First-principles data

Formula  Symmetry  Case  Theory  Remark  Seebeck coefficient α for a doping density of 1e+18/cm³ at 900 K [μV K⁻¹]  Seebeck coefficient α for a doping density of 1e+19/cm³ at 900 K [μV K⁻¹]  Seebeck coefficient α for a doping density of 1e+20/cm³ at 900 K [μV K⁻¹]  Seebeck coefficient α for a doping density of 1e+21/cm³ at 900 K [μV K⁻¹]
silver monofluorophosphate  C2/c  hole transport  HSE06 with spin–orbit coupling  The holes are so heavy that they may hop rather than move in bands, which the calculation assumes  804  606  407  204